Simulation summary

compound & space group & case & theory & energy relative to the Pnnm phase [meV per atom] \\
\hline
FeSb2 & Pnnm & started as Pnn2 & DFT (PBEsol) & 0.00 \\